Computed values

## Y3Ru2Ni (P4/mmm, No. 123)
MVS results
density of states within about 0.2 eV of the Fermi level: 0.371 states/eV per atom

## Zn3SnSi2O9 (C2, No. 5)
PBEsol+D3 results
mean electron mass: 0.44 m_e

## MgCdZn4S6 (R3, No. 146), neutral V_Cd center, 48-atom cell
PBEsol results
remark: doubtful: the moment doesn't fit the electron count, so bands are partly filled on this k-mesh
net spin moment of the cell: 1.25 μB
largest spin moment on one atom: 0.161 μB

## RhAuCuZn (110) surface (F-43m, No. 216), 8.5 Å film
r2SCAN results
surface energy: 1.52 J/m2

## TaMo4S10 (Cm, No. 8), 2D sheet, 2 layers
HSE06+D3(BJ) results
work function: 6.10 eV

## Ta2Sn4Pt2PSe15 (Pm, No. 6), middle pair
HISS results
density of states within about 0.4 eV of the Fermi level: 0.191 states/eV per atom

## FePt4Pd, film, in (101) orientation,, about 11 Å thick
HSE12s results
net moment: 0.88 μB/atom

## InGa3Al2N6 (C2, No. 5)
PBEsol results
mean electron mass: 0.19 m_e

## In2AlNP2 (010) surface (Imm2, No. 44), 7.9 Å film
PBEsol results
ionization energy: 4.49 eV

## Cd4S3Se (010) surface (C2/m, No. 12), 9.6 Å film
r2SCAN results
mean distance to the nearest neighbour: 2.641 Å
distance between the film's outermost nuclei: 8.049 Å
shortest distance between two atoms: 2.590 Å

## SrScAgSSe2 (Cmcm)
HSE06 results
calculated smallest direct gap: 2.265 eV

## CaAuBi (110) surface (F-43m, No. 216), 19.4 Å film
r²SCAN+SOC results
density of states within about 0.2 eV of the Fermi level: 0.179 states/eV per atom

## V3Mo5N8 (P-6m2, No. 187), In_Mo center (site 1 of 3), 6.67% In
PBEsol results
density of states within about 0.4 eV of the Fermi level: 0.416 states/eV per atom

## Al6Ge5 (R-3c, No. 167)
HSE06 results
calculated widest gap near the Fermi level: 0.847 eV
calculated gap between filled and empty levels: 0.847 eV

## La2TaNbO8 (P2), P substituting for O (site 1 of 4), 6.25% P
DD-r²SCANH results
remark: doubtful
calculated widest gap near the Fermi level: 2.026 eV

## Na2CN2 (100) surface (C2/m, No. 12), 9.5 Å film
rev-vdW-DF2 results
electron affinity: 2.11 eV